DFT results

LaFeIn5 (space group P4/mmm), lead incorporated on the indium sublattice (Pb(In)) (12-fold site), sublattice concentration 1/20
functional: r2SCAN+rVV10
remark: not the ground state
substitution energy E_sub: 0.10 eV

Hf3Zr3Ti2N8 (space group Cm), neutral N interstitial, 48-atom cell
functional: r2SCAN
density of states within about 0.4 eV of the Fermi energy: 0.324 states/eV per atom

TiCuAl5 (space group R3m), tin incorporated on the aluminum sublattice (Sn(Al)) (site 4 of 5), sublattice concentration 1/20
functional: PBEsol
density of states within about 0.4 eV of the Fermi energy: 0.593 states/eV per atom

RbScO2, (110) film, about 10 Å thick (on the ordered crystal's own axes), with Na for the outermost Rb
functional: PBEsol
electron affinity χ: 1.92 eV

YScSe2 (space group P4/mmm), neutral Se-on-Sc antisite, 32-atom cell, from the pure elements
functional: r2SCAN
remark: doubtful
E_form: 0.60 eV

CdSnGe2O6 (space group C2/c), (001) surface, 7.9 Å film
functional: SG4
remark: doubtful: it includes the strain energy of another functional's geometry
surface energy: 0.78 J/m2

Ba2IrO4 (space group I4/mmm), In substituting for Ir, 1 in 5
functional: LDA
remark: doubtful: it includes the strain energy of another functional's geometry
substitution energy E_sub: -2.74 eV

CoPd7 (space group C2/m), Ru substituting for Co, 1 in 4
functional: r2SCAN
lattice constant a: 5.497 angstrom
b: 5.495 angstrom
lattice parameter c: 8.256 angstrom
mean dopant–neighbour distance over the 12 closest atoms: 2.735 angstrom
relative change in volume per atom: 0.614 %

Ta3Te2 (space group I4/mmm), atomically thin sheet, layer number N = 1
functional: r2SCAN+D3(BJ)
density of states within about 0.2 eV of the Fermi energy: 0.432 states/eV per atom

VPdS2 (11-20) surface (space group P-6m2), thickness t = 4.6 Å
functional: HSEsol
calculated E_gap: 0.00 eV

MoPd12 (space group Im-3), (001) surface, 7.3 Å film
functional: TM
E_vac − EF: 4.96 eV

KBaHgSb (110) surface (space group F-43m), thickness t = 5.8 Å
functional: PBEsol
electron affinity χ: 2.13 eV